{"compound": "C", "space_group": "Fd-3m", "system": "interstitial N, in its lowest form at each charge", "method": "DD-r2SCAN", "relaxation volume (charge +1, Fermi level at the valence band top) [Å³]": 9.8, "relaxation volume (charge +1, Fermi level at the conduction band bottom) [Å³]": 10.6, "slope of the formation energy with tensile biaxial strain in the (001) plane (charge +1, Fermi level at the valence band top, minimum over orientations) [meV/%]": -732, "slope of the formation energy with tensile biaxial strain in the (001) plane (charge +1, Fermi level at the valence band top, maximum over orientations) [meV/%]": -161, "slope of the formation energy with tensile strain under uniaxial stress along [110] (charge +1, Fermi level at the valence band top, minimum over orientations) [meV/%]": -362, "slope of the formation energy with tensile strain under uniaxial stress along [110] (charge +1, Fermi level at the valence band top, maximum over orientations) [meV/%]": -61}
{"compound": "V_O with 2 added H near the a-Al2O3/a-InGa3Zn2O8 interface", "system": "z = 1.2 Å into amorphous Al2O3, with z = 0 at interface 1", "method": "HSE06", "remark": "one site in one model; a nearby site is lower; a lower state of another sort isn't counted; includes a wider rearrangement of the stack; a lower structure may be missing; the passivant doesn't stay bonded at the defect; its depth differs with its charge; not checked against measurements", "passivation reaction energy (negative if exothermic) exchanging atoms with H2 molecules (Fermi level at mid-gap of amorphous InGa3Zn2O8) [eV]": -2.98}
{"compound": "isolated H⁰–W⁰ atom pair", "system": "lowest electronic state found, positive when W carries the partial positive charge", "method": "scalar-relativistic r2SCAN", "dipole moment (0.07 Å apart) [D]": 0.22, "dipole moment (0.1 Å apart) [D]": 0.25, "dipole moment (0.125 Å apart) [D]": 0.28, "dipole moment (0.15 Å apart) [D]": 0.30, "dipole moment (0.2 Å apart) [D]": 0.31, "dipole moment (0.25 Å apart) [D]": 0.35}
{"compound": "third transition state in the aqueous cleavage of the Si-O bond of Si(OH)F2-OSiH3 (a cluster model of SiO2) by F⁻", "system": "3 further explicit waters, etchant at 1 mol/L, associative path; at this point: 2 H transfers", "method": "ωB97M-V/SMD//B3LYP-D4", "Si-O Wiberg bond order (bond to the leaving group)": 0.43, "intrinsic atomic orbital charge on the central Si [e]": 1.92, "intrinsic atomic orbital charge on the leaving O [e]": -0.93}
{"compound": "Ir", "space_group": "No. 225", "system": "isolated 0.67 nm thick (111) slab, 3-atomic-layer slab, ordered F adsorption on the top side at a coverage of 7.8 × 10¹⁴ atoms/cm², conduction along [10-1] at 300 K", "method": "PBEsol + non-self-consistent spin-orbit coupling on rescaled r2SCAN geometries", "remark": "not checked against measurements", "ballistic conductance per width [G₀/nm]": 12.7, "ballistic conductance per cross-sectional area [×10¹⁵ S/m²]": 1.48, "ratio to the bulk's ballistic conductance per area": 0.763, "ratio to the bulk's conductivity (at the same constant relaxation time)": 0.493, "ratio to the clean film's ballistic conductance (along the same crystal direction)": 0.732}
{"compound": "reaction between RuCl2(CO)3 and SiCl3 adsorbates giving surface-bound RuCl(CO)3 and SiCl4 on the (110) face of CsCl-type RuSi terminated by both ruthenium and silicon", "method": "rev-vdW-DF2", "remark": "this method puts whole depositions too far uphill", "reaction energy (each species adsorbed separately) [eV]": 0.92}
{"compound": "InGaZnO4", "space_group": "P2/m", "system": "Mg on Zn's site next to W on In's site, Ga and Zn ordered in rows, charge +3, on the In site with 6 O at 2.15 to 2.21 Å", "method": "r²SCAN", "Bader charge of Ga (one atom 4.7 Å from the defect's centre) [e]": 1.93, "Bader charge of Ga (one atom 4.9 Å from the defect's centre) [e]": 1.89}
{"compound": "Sb_5/α-cristobalite SiO2(101) with 4.9 single Si–OH groups per nm²", "system": "minimum-energy piled-up or vertical arrangement", "method": "r2SCAN+rVV10", "shortest Sb-Sb distance within the cluster [Å]": 2.80, "shortest distance to a surface H atom [Å]": 2.90, "net Bader charge on the cluster [e]": 0.12, "net Hirshfeld spin moment on the cluster [μB]": 0.9, "adhesion energy against the free cluster frozen in this shape (positive if bound) [eV]": 0.68}
{"compound": "Cl substituting for Si at the (011) twin boundary in C54 TiSi2", "system": "3.53 solutes/nm², a < b < c setting", "method": "r²SCAN", "shortest Cl-Ti distance [Å]": 2.51, "shortest Cl-Si distance [Å]": 2.75, "Bader charge of the Cl solute [e]": -0.81, "expansion normal to the boundary, relative to the clean one [Å]": 0.08}
{"compound": "Zr-Al compound Zr3Al", "space_group": "No. 221", "method": "r²SCAN", "remark": "not checked against measurements", "Schottky defect formation energy per formula unit (defects far apart) [eV]": 8.85, "antisite pair formation energy (defects far apart) [eV]": 1.72, "Al Frenkel pair formation energy (defects far apart) [eV]": 6.24}
{"compound": "the reaction N(CH3)2* + O* → CH3NCH2* + OH* on Cu(111)", "method": "RPBE//rev-vdW-DF2", "activation barrier from the separately adsorbed reactants [eV]": 0.71}
{"compound": "bond scission of adsorbed CH2CH that gives C2H2* and H* on ruthenium (10-15)", "method": "optB88-vdW//rev-vdW-DF2", "remark": "the same calculation in rev-vdW-DF2 missed its lab check", "activation barrier from the adsorbed reactant [eV]": 0.30}
{"compound": "monoclinic HfO2", "space_group": "P21/c", "system": "N on O's site next to interstitial H, on the O site with 3 Hf neighbours at a mean 2.08 Å, net spin 0 μB at charge +2 and 1 μB at charge +1", "method": "HSE06", "remark": "a lower electronic state was found; one charge is never the lowest (negative U); the carrier changes its orbital on the way; one vibration describes it poorly; such barriers missed their lab check, and real ones can be far lower", "Marcus capture barrier (electron capture at charge +2) [eV]": 0.02}
{"compound": "N-decorated O vacancy near the interface of amorphous SiO2 on amorphous InGaZnO4 (interface model 2)", "system": "z = 0.5 Å into amorphous InGaZnO4, with z = 0 at interface 1", "method": "HSE06", "remark": "one site in one model; a metastable level; includes a wider rearrangement of the stack; this method missed its lab check", "transition level above valence band of amorphous InGaZnO4 (+3/+2) [eV]": 1.00, "transition level above valence band of amorphous InGaZnO4 (+2/+1) [eV]": 1.33}
{"compound": "reaction Ti(N(CH3)2)2Cl2(g) + 3/2 [AlI3]2(g) + 7/2 H2(g) → TiAl(s) + 2 AlCl(g) + 2 CH3NCH2(g) + 9 HI(g)", "method": "ωB97M(2) with measured sublimation enthalpies and rev-vdW-DF2's formation energy of the solid", "remark": "the same calculation in ωB97M-V missed its lab check", "reaction enthalpy at 298 K [eV]": 15.62}
{"compound": "gaseous SnMe3Br⁺", "system": "doublet, cation of: bromotrimethyltin", "method": "ωB97X-D3(BJ)", "largest C-Sn-C angle [degrees]": 130}